Simulation summary

Within transition-state theory on r²SCAN+rVV10, the reaction Si-H + HF → Si-F + H2 of one molecule with one Si-H bond in a-SiCN:H (21 at.% H, Si46N32C26H28) (one 1.48 Å bond chosen for a low-energy final state, first coordination shell 1 H + 3 N around the attacked Si and 1 Si around the leaving H) (remark: not checked against measurements; the glass is a bond-switching model; this glass's gap and easiest reactions may be those of defects; may be several orders of magnitude too high; no tunnelling or back reaction) is found to have a log10 of the rate constant in s⁻¹ (once the molecule is beside the bond, 25 °C) of -14.4 and a log10 of the rate per bond in s⁻¹ (in equilibrium with the gas at 1 bar, 25 °C) of -14.5.
The reaction Si-H + H2O → Si-OH + H2 of one molecule with one Si-H bond in a-Si:H with 10 at.% H (H12Si108 model) (at one 1.49 Å bond picked as typical, with the attacked Si bonded to H at 1.49, H at 1.49, Si at 2.30 and Si at 2.30 Å, and the leaving H to 1 Si) was studied in transition-state theory on r²SCAN+rVV10 (remark: not checked against measurements; a learned potential made the glass; may be several orders of magnitude too high; no tunnelling or back reaction), where its log10 of the rate constant in s⁻¹ (once the molecule is beside the bond, 25 °C) equals -5.6.
Within BEEF-vdW + harmonic transition-state theory on rescaled rev-vdW-DF2 geometries and vibrations, penetration of atomic oxygen into the silicon-terminated (011) surface of IrSi (axes b < a < c, 1.3 O atoms/nm², from its most stable site up to 2.15 Å deep to that 2.15 to 4.3 Å deep) (remark: not checked against measurements) is found to have a log10 of the rate constant in s⁻¹ (200 °C) of 4.5, a log10 of the rate constant in s⁻¹ (300 °C) of 6.0 and a log10 of the rate constant in s⁻¹ (400 °C) of 7.1.
The reaction Mg-O + H2O → Mg-OH + H-O of one molecule with one Mg-O bond in a-MgSiO3 (one typical site with d(Mg–O) = 1.99 Å, CN(attacked Mg) = 5 O, CN(leaving O) = 1 Si + 2 Mg, angles at O = 121° and 145° to this bond) was studied in transition-state theory on r²SCAN+rVV10 (remark: not checked against measurements; a learned potential made the glass; other bonds change too; the search is unsure in glasses with a metal; includes the molecule's move from another atom, where it may react more easily; rough, as the saddle's unstable mode wasn't resolved; the attacked bond doesn't fully break; the product is barely a minimum; no tunnelling or back reaction), where its log10 of the rate constant in s⁻¹ (once the molecule is beside the bond, 400 °C) equals 6.5 and its log10 of the rate constant in s⁻¹ (once the molecule is beside the bond, 900 °C) equals 9.3.